Simulation summary

Task: estimate the r2SCAN result for the (100) surface of HgPo [Fm-3m].
Answer: surface energy σ 0.21 J m⁻²

Task: estimate the r2SCAN result for Ti2Ge [P-62m].
Answer: bulk modulus 141 GPa

Q: What does r2SCAN+rVV10 give for La3AlTe6 [Cmc21]?
A: The κ_L along a at 300 K (BTE, r2SCAN) is 1.65 W/mK, the lattice contribution to the thermal conductivity along b at 300 K (Boltzmann transport, r2SCAN meta-GGA) is 1.36 W/mK, the lattice thermal conductivity along the c axis at 300 K (BTE, r2SCAN) is 1.56 W/mK, the r2SCAN BTE mean free path Λ_50 at 50% thermal conductivity accumulation at 300 K is 53.9 nm, the κ_L (avg., isotopically pure, 300 K, r2SCAN-BTE) is 1.53 W/mK and the 4-phonon to total scattering rate ratio for heat-carrying modes (phonon BTE, r2SCAN, 300 K) is 5.1 %.

Task: estimate the r2SCAN+U result for Na3MoO4 [Pmn21].
Answer: volume per atom 15.5 Å^3/atom

Task: estimate the PBE0 result for Sr3SiO [Pnma].
Answer: E_form -1.39 eV/atom

Task: estimate the r2SCAN result for CaLaNi [Cmcm].
Answer: intrinsic resistivity at 300 K 63.0 μΩ·cm

Task: estimate the HSE06 result for LiRhHfO4 [Imma].
Answer: calculated VBM–CBM gap 3.08 eV

Task: estimate the r2SCAN+U result for Fe2TiO5 [Cmcm].
Answer: E_form -2.27 eV/atom
Measurements on it find a formation enthalpy of -1753.5 kJ/mol (pseudobrookite, 298 K).